[PBEsol] ZrSiO4 in F-43m (remark: doubtful): mh* (harmonic average over directions) = 2.111 m_0